Relaxed structures from a DFT study of randomly placed F atoms on Mo sites in Mo (Im-3m); 6.0 per 100 lattice sites

They can include metastable forms, forms that only their symmetry keeps from distorting, and reference structures, such as a clean host or a free molecule. Many lattices were held, and may come from another functional. Learned potentials proposed many of the starting structures, and made any amorphous part.

A periodic cell (12 F and 188 Mo atoms), relaxed in PBEsol with the lattice free:
200
Lattice="-3.1122 -6.2277 -12.4536 3.1204 -12.4507 6.2225 -14.0172 -1.549 4.6693" pbc="T T T"
Mo -4.692 -7.763 -10.885
Mo -6.221 -9.359 -9.361
Mo -3.122 -9.341 -9.354
Mo -6.213 -6.246 -9.365
Mo -3.108 -6.229 -9.361
Mo -1.57 -14.014 -7.802
Mo -7.774 -10.929 -7.789
Mo -4.673 -10.869 -7.824
Mo -1.566 -10.88 -7.791
Mo -14.006 -7.763 -7.788
Mo -10.896 -7.771 -7.801
Mo -7.787 -7.788 -7.805
Mo -4.675 -7.774 -7.798
Mo -1.561 -7.78 -7.8
Mo -4.705 -4.666 -7.789
F -14.014 -10.903 -6.806
Mo -12.441 -12.456 -6.256
Mo -6.221 -12.465 -6.253
Mo -15.633 -9.297 -6.274
Mo -12.435 -9.307 -6.255
Mo -9.377 -6.24 -6.261
Mo -3.134 -15.558 -6.245
Mo -6.208 -15.536 -6.218
Mo -9.328 -12.45 -6.233
Mo -3.112 -12.434 -6.248
Mo -9.333 -9.332 -6.25
Mo -6.234 -9.335 -6.24
Mo -3.117 -9.33 -6.216
Mo -12.439 -6.208 -6.222
Mo -6.232 -6.221 -6.225
Mo -3.116 -6.213 -6.245
Mo -7.761 -17.125 -4.694
Mo -1.535 -17.113 -4.699
Mo -14.027 -14.006 -4.679
Mo -10.912 -13.995 -4.679
Mo -7.797 -13.972 -4.657
Mo -4.69 -13.99 -4.703
Mo -1.599 -14.006 -4.678
Mo -10.887 -10.893 -4.696
Mo -7.779 -10.888 -4.683
Mo -4.671 -10.9 -4.685
Mo -1.565 -10.898 -4.664
Mo -14.016 -7.755 -4.672
Mo -10.935 -7.795 -4.705
Mo -7.796 -7.769 -4.693
Mo -4.679 -7.77 -4.655
Mo -1.591 -7.766 -4.666
Mo -1.584 -4.656 -4.693
F -9.892 -4.644 -4.681
Mo -7.695 -4.641 -4.686
Mo -4.646 -4.649 -4.672
Mo -14.009 -10.876 -4.602
F -4.584 -17.052 -3.696
Mo -6.258 -18.723 -3.154
Mo -6.253 -15.514 -3.168
Mo -9.359 -18.665 -3.132
Mo -12.462 -15.551 -3.105
Mo -9.356 -15.57 -3.119
Mo -0.054 -15.586 -3.131
Mo -3.098 -15.53 -3.142
Mo -3.107 -12.461 -3.116
Mo -12.462 -12.427 -3.111
Mo -9.356 -12.437 -3.105
Mo -6.242 -12.424 -3.108
Mo -0.017 -12.428 -3.143
Mo -12.443 -9.309 -3.093
Mo -9.321 -9.346 -3.15
Mo -6.237 -9.316 -3.115
Mo -3.107 -9.332 -3.099
Mo 0.001 -9.338 -3.112
Mo -15.572 -6.206 -3.116
Mo -12.444 -6.219 -3.105
Mo -9.408 -6.228 -3.079
Mo -6.261 -6.227 -3.103
Mo -3.116 -6.203 -3.104
Mo -6.227 -3.115 -3.101
Mo -3.107 -3.091 -3.111
Mo -14.007 -20.185 -1.574
Mo -14.02 -17.091 -1.557
Mo -7.799 -17.121 -1.589
Mo -14.027 -13.995 -1.571
Mo -7.77 -14.013 -1.57
Mo -4.642 -14 -1.563
F -0.417 -14.022 -1.591
Mo -10.86 -10.935 -1.597
Mo -4.677 -10.892 -1.557
Mo -7.797 -7.75 -1.58
Mo -1.572 -7.8 -1.551
Mo -13.994 -7.747 -1.566
Mo -10.812 -7.677 -1.63
Mo -4.648 -4.666 -1.574
Mo -14.009 -4.639 -1.567
F -0.441 -4.559 -1.64
Mo -1.591 -1.485 -1.551
Mo -10.899 -17.116 -1.54
Mo -4.675 -17.113 -1.504
Mo -10.892 -14.019 -1.548
Mo -14.014 -10.865 -1.543
Mo -7.805 -10.877 -1.549
Mo -1.547 -10.893 -1.545
Mo -4.667 -7.772 -1.544
Mo -10.916 -4.669 -1.509
Mo -7.808 -4.678 -1.547
F -1.096 -12.542 -0.057
Mo -0.008 -9.343 -0.077
Mo -12.464 -18.647 -0.001
Mo -12.465 -15.555 0.004
Mo -9.328 -15.557 0.003
Mo -3.097 -15.553 0.001
Mo -0.012 -15.564 0.011
Mo -6.261 -15.523 -0.044
Mo -12.466 -12.442 0.01
Mo -9.324 -12.446 -0.002
Mo -6.248 -12.436 -0.007
Mo -3.207 -12.442 0.006
F -10.447 -9.447 -0.046
Mo -12.573 -9.291 0.036
Mo -6.256 -9.344 -0.008
Mo -3.129 -9.34 0.012
F -9.311 -7.462 0.023
Mo -12.475 -6.165 0.013
Mo -6.241 -6.2 -0.007
Mo -3.109 -6.241 0.033
Mo -9.354 -3.14 0.006
Mo -6.242 -3.123 -0.005
Mo -3.111 -3.118 0.013
Mo -0.052 -2.993 0.029
Mo -0.006 -6.3 0.094
F -1.616 -4.682 0.306
Mo -7.802 -13.998 1.548
Mo -7.799 -10.871 1.55
Mo -4.685 -10.884 1.546
Mo -14.059 -7.779 1.529
Mo -4.674 -7.76 1.54
Mo -14.068 -4.599 1.514
Mo -4.666 -1.582 1.519
Mo -10.875 -17.092 1.57
Mo -10.897 -14.012 1.557
Mo -4.67 -13.991 1.563
Mo -1.505 -13.998 1.566
Mo 1.57 -14.002 1.558
Mo 1.529 -10.981 1.595
Mo -10.872 -10.925 1.587
Mo -7.784 -7.762 1.598
Mo -1.613 -7.745 1.624
Mo -7.793 -4.692 1.553
Mo -4.667 -4.675 1.576
Mo -10.898 -4.649 1.605
Mo -7.79 -1.573 1.565
Mo -1.627 -10.848 1.666
Mo -10.887 -7.689 1.66
F 0.03 -9.394 2.113
Mo -9.274 -15.573 3.128
Mo -12.319 -15.521 3.128
Mo -9.347 -12.468 3.097
Mo -12.457 -12.422 3.124
Mo -6.243 -12.433 3.106
Mo -3.117 -12.446 3.118
Mo -9.35 -9.367 3.146
Mo -12.465 -9.317 3.133
Mo -6.292 -9.306 3.082
Mo -3.084 -9.311 3.116
Mo -12.307 -6.264 3.082
Mo -6.214 -6.268 3.111
Mo -9.318 -6.18 3.138
Mo -3.111 -6.22 3.109
Mo -0.017 -6.176 3.097
Mo -12.475 -3.109 3.123
Mo -9.356 -3.097 3.116
Mo -6.233 -3.139 3.095
Mo -6.258 -15.526 3.151
Mo 0.004 -12.445 3.152
Mo -7.757 -10.915 4.646
Mo -7.759 -4.66 4.646
Mo -10.914 -13.995 4.671
Mo -7.777 -13.987 4.671
Mo -4.656 -14.018 4.682
Mo -1.549 -14.02 4.681
Mo -4.674 -10.965 4.663
Mo -10.975 -10.943 4.669
Mo -1.565 -10.887 4.728
Mo 1.552 -10.852 4.666
Mo -10.902 -7.803 4.679
Mo -7.797 -7.758 4.683
Mo -1.531 -7.734 4.653
F -4.633 -8.753 4.783
Mo -9.336 -15.51 6.233
Mo -6.223 -12.477 6.225
Mo -3.093 -12.432 6.239
Mo -0.017 -12.427 6.237
F -9.395 -11.461 6.181
Mo -9.353 -9.271 6.239
Mo -12.511 -6.221 6.204
Mo -12.455 -9.273 6.256
Mo -6.266 -9.298 6.266
Mo -10.907 -13.971 7.754
Mo -7.797 -13.987 7.783
Mo -10.94 -10.93 7.845
Mo -7.747 -10.878 7.81
Mo -9.344 -12.457 9.339

A periodic cell (12 F and 188 Mo atoms), relaxed in PBEsol with the lattice free:
200
Lattice="0.0269 -6.2265 -12.4475 -12.4678 -6.229 3.1401 -6.2216 12.465 -6.2165" pbc="T T T"
Mo -7.776 4.645 -17.117
Mo -9.354 3.126 -15.596
Mo -6.195 3.11 -15.554
Mo -6.207 6.231 -15.56
Mo -18.629 -0.039 -15.493
Mo -15.524 0.022 -15.508
Mo -6.185 0.014 -15.547
Mo -3.094 -0.003 -15.543
Mo -12.453 3.156 -15.548
F -11.369 0.004 -15.428
Mo -10.928 -1.577 -13.952
Mo -4.646 -1.592 -14.001
Mo -17.127 -1.542 -13.979
Mo -13.996 -1.543 -13.983
Mo -7.769 -1.528 -13.991
Mo -13.968 1.565 -14.009
Mo -10.923 1.605 -13.959
Mo -7.794 1.582 -14.018
Mo -4.659 1.554 -13.992
Mo -10.884 4.659 -13.994
Mo -7.774 4.69 -14.007
Mo -4.651 4.681 -14.013
Mo -17.05 1.567 -13.93
Mo -3.071 -3.129 -12.452
Mo -9.333 -6.158 -12.442
Mo -15.544 -3.111 -12.431
Mo -12.428 -3.1 -12.431
Mo -9.329 -3.093 -12.448
Mo -6.221 -3.114 -12.437
Mo -15.545 -0.005 -12.414
Mo -12.477 0.01 -12.402
Mo -9.338 0.018 -12.445
Mo -6.205 0.013 -12.433
Mo -3.083 0.009 -12.447
Mo -15.532 3.119 -12.428
Mo -12.443 3.12 -12.434
Mo -9.335 3.128 -12.435
Mo -6.217 3.125 -12.438
Mo -6.18 6.22 -12.445
Mo -9.293 6.25 -12.428
Mo -4.642 4.675 -10.97
F -5.632 7.862 -10.969
Mo -13.991 -7.795 -10.859
Mo -10.867 -7.774 -10.921
Mo -7.843 -7.744 -10.871
F -4.668 -6.603 -10.919
Mo -13.996 -4.668 -10.878
Mo -10.895 -4.667 -10.866
Mo -7.781 -4.662 -10.896
Mo -1.528 -4.687 -10.903
Mo -4.666 -4.5 -10.876
Mo -10.885 -1.55 -10.875
Mo -7.766 -1.555 -10.888
Mo -1.537 -1.562 -10.895
Mo -4.657 -1.5 -10.887
Mo -17.094 1.563 -10.87
Mo -14 1.577 -10.862
Mo -10.884 1.569 -10.86
Mo -7.762 1.562 -10.878
Mo -4.656 1.591 -10.867
Mo -13.998 4.695 -10.864
Mo -10.895 4.68 -10.882
Mo -7.768 4.665 -10.861
Mo -7.858 7.726 -10.938
Mo -14.019 -1.541 -10.842
Mo -12.368 -9.319 -9.285
Mo -9.325 -9.348 -9.329
Mo -3.091 -6.28 -9.326
Mo -12.439 -6.231 -9.31
Mo -9.326 -6.228 -9.33
Mo -6.237 -6.232 -9.313
Mo -15.562 -3.108 -9.303
Mo -12.442 -3.107 -9.3
Mo -9.316 -3.115 -9.327
Mo -6.208 -3.099 -9.318
Mo -3.104 -3.13 -9.344
Mo -15.58 0.019 -9.294
Mo -12.452 0.009 -9.305
Mo -9.329 0.012 -9.309
Mo -6.212 0 -9.309
Mo -3.099 -0.009 -9.339
Mo -15.558 3.143 -9.297
Mo -12.446 3.129 -9.31
Mo -9.347 3.14 -9.304
Mo -6.257 3.075 -9.29
Mo -12.444 6.249 -9.277
Mo -9.369 6.235 -9.331
F -8.286 9.408 -9.293
Mo -6.032 9.457 -9.298
Mo -6.298 6.204 -9.211
F -4.64 4.752 -8.792
Mo -10.889 -7.777 -7.773
Mo -7.774 -7.78 -7.784
Mo -7.764 -4.672 -7.755
Mo -4.657 -4.687 -7.779
Mo -1.534 -4.674 -7.803
Mo -7.772 -1.552 -7.751
Mo -4.657 -1.554 -7.779
Mo -1.522 -1.554 -7.792
Mo -10.888 -1.542 -7.782
Mo -14.053 1.57 -7.754
Mo -10.905 1.556 -7.761
Mo -7.78 1.582 -7.763
Mo -10.881 7.808 -7.765
Mo -7.802 7.774 -7.78
Mo -14.014 -4.672 -7.744
Mo -10.885 -4.648 -7.744
Mo -14.013 -1.542 -7.729
Mo -4.655 1.554 -7.743
Mo -17.087 4.717 -7.731
Mo -13.998 4.699 -7.741
Mo -10.906 4.684 -7.749
Mo -7.78 4.684 -7.727
Mo -12.445 -9.34 -6.207
Mo -12.435 -6.212 -6.196
Mo -9.315 -6.221 -6.206
Mo -6.187 -6.214 -6.202
Mo -12.43 -3.083 -6.175
Mo -9.333 -3.087 -6.179
Mo -6.205 -3.094 -6.197
Mo -3.099 -3.112 -6.231
Mo -12.444 0.008 -6.19
Mo -9.323 0.03 -6.187
Mo -6.207 -0.01 -6.173
Mo -3.075 -0.007 -6.22
Mo -15.537 3.145 -6.19
Mo -12.441 3.098 -6.214
Mo -9.371 3.125 -6.173
Mo -6.237 3.114 -6.214
Mo -3.122 3.124 -6.226
Mo -15.536 6.237 -6.214
Mo -9.355 6.25 -6.245
Mo -6.237 6.23 -6.206
Mo -9.358 9.357 -6.212
Mo -6.232 9.357 -6.216
Mo -15.523 -3.144 -6.149
Mo -15.558 0.054 -6.149
F -12.537 6.2 -4.954
Mo -4.617 -1.555 -4.661
Mo -10.943 -1.548 -4.748
Mo -1.547 -1.512 -4.687
Mo -1.581 1.536 -4.72
Mo -14.038 1.561 -4.652
Mo -10.949 4.622 -4.723
Mo -17.133 4.666 -4.658
Mo -14.032 4.668 -4.658
Mo -4.669 4.67 -4.695
Mo -14.081 7.842 -4.662
Mo -7.791 7.776 -4.675
Mo -4.676 7.79 -4.669
Mo -10.954 7.879 -4.727
Mo -10.882 -7.785 -4.644
Mo -14.01 -4.654 -4.643
Mo -10.869 -4.663 -4.623
Mo -4.647 -4.661 -4.648
Mo -7.776 -4.636 -4.623
Mo -14.026 -1.534 -4.587
Mo -7.706 -1.478 -4.638
Mo -10.887 1.541 -4.618
Mo -17.121 1.591 -4.597
Mo -7.757 1.564 -4.635
Mo -4.651 1.589 -4.641
Mo -7.783 4.671 -4.645
Mo -3.1 -0.037 -3.152
Mo -12.393 -9.313 -3.105
Mo -12.456 -6.26 -3.119
Mo -9.327 -6.23 -3.093
Mo -6.138 -3.09 -3.097
Mo -15.596 0.006 -3.079
Mo -12.469 0.045 -3.051
Mo -6.126 0.134 -3.077
Mo -15.572 3.149 -3.093
Mo -12.49 3.093 -3.09
Mo -9.36 3.095 -3.098
Mo -6.241 3.133 -3.075
Mo -3.137 3.06 -3.06
Mo -9.25 6.217 -3.115
Mo -12.459 -3.175 -3.035
Mo -9.237 -3.188 -3.023
F -9.024 -1.042 -2.968
F -11.122 -1.526 -2.595
Mo -4.554 -1.576 -1.677
Mo -10.816 -4.708 -1.53
Mo -7.738 -4.655 -1.523
Mo -14.053 -1.58 -1.482
Mo -1.555 -1.524 -1.549
Mo -7.713 -1.441 -1.454
Mo -14.039 1.534 -1.542
Mo -1.619 1.537 -1.535
Mo -10.919 1.592 -1.522
Mo -7.816 1.599 -1.544
F -5.039 0.416 -0.948
F -12.421 -5.112 -0.209
Mo -3.07 0.028 -0.122
Mo -6.144 -3.237 0.001
Mo -9.332 -3.114 0.039
Mo -12.486 -2.935 -0.007
Mo -12.466 0.027 0.009
F -6.347 -1.151 0.131
F -11.887 -4.731 1.87

A periodic cell (12 F and 188 Mo atoms), relaxed in PBEsol with the lattice free:
200
Lattice="0.0047 12.4596 6.2227 0.0103 6.2304 -12.4465 -15.5821 -0.0098 0.0079" pbc="T T T"
Mo -14.05 7.806 -10.887
Mo -10.897 7.782 -10.901
Mo -7.781 7.806 -10.927
Mo -4.696 7.775 -10.895
Mo -1.594 7.831 -10.916
Mo -15.568 6.182 -9.377
Mo -6.215 6.217 -9.365
Mo -12.477 6.234 -9.346
Mo -9.359 6.219 -9.343
Mo -3.12 6.229 -9.326
Mo -9.346 9.338 -9.347
Mo -6.237 9.344 -9.341
Mo -3.23 9.263 -9.271
Mo -12.463 9.379 -9.349
F -0.093 9.101 -8.349
Mo -14.011 7.78 -7.855
Mo -7.729 4.647 -7.805
Mo -14.063 4.7 -7.783
Mo -10.861 4.709 -7.762
Mo -4.675 4.655 -7.789
Mo -1.564 4.672 -7.79
Mo -10.895 7.802 -7.789
Mo -7.736 7.823 -7.818
Mo -4.702 7.774 -7.773
Mo -1.629 7.765 -7.812
Mo -10.856 10.896 -7.776
Mo -7.779 10.912 -7.788
Mo -13.889 10.972 -7.774
Mo -13.968 14.036 -7.824
Mo -10.893 14.015 -7.759
Mo -7.784 14.013 -7.796
Mo -4.67 14.01 -7.791
Mo -1.563 14.02 -7.785
Mo -4.695 10.93 -7.722
F -0.355 11.219 -7.731
F -7.21 6.233 -6.277
Mo -0.029 6.235 -6.258
F -13.423 15.52 -6.294
Mo -0.123 15.66 -6.26
Mo -9.313 3.115 -6.201
Mo -3.128 3.127 -6.223
Mo -0.008 3.124 -6.21
Mo -12.482 6.236 -6.232
Mo -9.419 6.214 -6.238
Mo -3.172 6.226 -6.234
Mo -9.318 9.34 -6.228
Mo -3.108 9.339 -6.239
Mo -12.447 9.36 -6.242
Mo -6.224 9.37 -6.2
Mo 0.007 9.373 -6.193
Mo -12.432 12.444 -6.236
Mo -9.355 12.465 -6.187
Mo -6.277 12.457 -6.207
Mo -3.239 12.484 -6.222
F -1.202 12.568 -6.154
Mo -9.389 15.581 -6.233
Mo -6.261 15.558 -6.222
Mo -3.122 15.592 -6.238
Mo -14.03 4.678 -4.715
Mo -10.897 4.665 -4.703
Mo -1.58 4.699 -4.671
Mo -14.043 7.813 -4.721
Mo -10.901 7.784 -4.695
Mo -4.684 7.811 -4.672
Mo -1.563 7.796 -4.676
Mo -14.048 10.885 -4.672
Mo -10.889 10.899 -4.662
Mo -4.664 10.902 -4.661
Mo -1.578 10.896 -4.7
Mo -13.839 13.96 -4.653
Mo -7.784 14.015 -4.661
Mo -4.64 14.009 -4.685
Mo -10.938 17.123 -4.687
Mo -7.803 17.141 -4.681
Mo -4.673 17.121 -4.683
Mo -14.002 17.164 -4.664
Mo -1.591 17.151 -4.676
Mo -7.725 4.658 -4.623
Mo -4.689 4.67 -4.642
Mo -7.729 7.758 -4.605
Mo -7.8 10.891 -4.637
Mo -10.86 14.025 -4.641
F -0.414 14.058 -4.644
Mo -12.462 3.119 -3.168
Mo -12.491 12.479 -3.164
Mo -12.445 15.573 -3.183
Mo -15.576 3.125 -3.112
Mo -9.353 3.122 -3.122
Mo -6.219 3.13 -3.11
Mo -3.14 3.151 -3.116
Mo -15.56 6.234 -3.14
Mo -12.486 6.224 -3.147
Mo -9.367 6.215 -3.129
Mo -6.22 6.229 -3.089
Mo -3.105 6.25 -3.143
Mo -9.347 9.314 -3.132
Mo -6.224 9.326 -3.109
Mo -3.124 9.322 -3.124
Mo -15.573 9.354 -3.124
Mo -12.47 9.361 -3.129
Mo -6.235 12.449 -3.134
Mo -3.108 12.453 -3.109
Mo -0.011 12.476 -3.112
Mo -9.337 15.593 -3.141
Mo -6.245 15.57 -3.107
Mo -3.124 15.573 -3.121
Mo -0.049 15.598 -3.099
F -9.465 12.551 -2.156
Mo -14.033 1.557 -1.572
Mo -10.911 1.56 -1.575
Mo -7.787 1.572 -1.558
Mo -4.677 1.554 -1.584
Mo -1.57 1.582 -1.563
Mo -10.955 4.637 -1.61
Mo -14.003 4.674 -1.567
Mo -7.815 4.659 -1.572
Mo -1.529 4.675 -1.605
F -4.642 6.463 -1.58
Mo -14.002 7.795 -1.59
Mo -10.923 7.803 -1.604
Mo -1.561 7.805 -1.558
Mo -7.714 10.825 -1.571
Mo -14.03 10.916 -1.572
Mo -10.914 10.875 -1.602
Mo -4.644 10.874 -1.57
Mo -1.548 10.907 -1.589
Mo -10.898 14.03 -1.55
Mo -7.768 14.035 -1.595
Mo -4.666 14.002 -1.573
Mo -1.587 14.027 -1.556
Mo -7.77 7.765 -1.534
Mo -14.058 14.006 -1.522
F -12.379 15.432 -0.912
Mo -3.121 3.073 -0.085
F -4.712 4.646 -0.14
Mo -2.995 6.336 -0.072
Mo -12.473 0.021 -0.004
Mo -9.367 0.006 -0.013
Mo -3.122 0.012 -0.001
Mo -0.018 0.036 -0.019
Mo -12.494 3.102 -0.017
Mo -9.362 3.121 -0.009
Mo -6.241 3.096 -0.011
Mo 0.001 3.135 0.018
Mo -15.503 6.228 -0.006
F -11.463 6.196 -0.013
Mo -9.281 6.228 -0.005
Mo -6.222 6.268 0.011
Mo -15.572 9.343 -0.01
Mo -12.475 9.35 -0.022
Mo -9.354 9.337 -0.024
Mo -6.232 9.338 -0.024
Mo -3.113 9.358 -0.02
Mo -12.466 12.431 0.011
Mo -9.346 12.444 0.047
Mo -6.229 12.464 -0.02
Mo -3.115 12.464 0.001
Mo 0.001 12.468 -0.026
Mo -6.206 15.55 -0.01
Mo -14.03 4.669 1.543
Mo -7.761 4.685 1.547
Mo -1.472 4.729 1.457
Mo -14.009 7.782 1.527
Mo -7.772 7.766 1.539
Mo -1.561 7.779 1.535
Mo -14.027 10.898 1.547
Mo -10.892 10.909 1.534
Mo -7.785 10.883 1.544
Mo -4.673 10.895 1.534
Mo -1.559 10.892 1.536
Mo -14.022 14.019 1.533
Mo -10.897 14.018 1.524
Mo -10.936 4.65 1.586
Mo -10.919 7.83 1.576
Mo -4.68 7.818 1.559
Mo -7.765 14.008 1.553
Mo -4.666 14.009 1.556
Mo -1.576 14.034 1.552
F -3.604 4.623 1.854
Mo -12.495 6.246 3.118
Mo -9.362 6.232 3.121
Mo -6.239 6.225 3.107
Mo -0.018 6.23 3.065
Mo -3.14 6.27 3.13
Mo -15.572 9.31 3.098
Mo -12.444 9.337 3.09
Mo -9.365 9.342 3.094
Mo -3.105 9.347 3.103
Mo -6.238 9.35 3.117
Mo -15.567 12.462 3.095
Mo -12.47 12.455 3.104
Mo -9.373 12.465 3.108
Mo -6.247 12.453 3.096
Mo -3.117 12.463 3.101
Mo -14.009 10.927 4.643
Mo -10.927 10.896 4.649
Mo -7.792 10.907 4.663
Mo -4.666 10.895 4.658
Mo -1.544 10.898 4.665
Mo -6.24 12.435 6.205
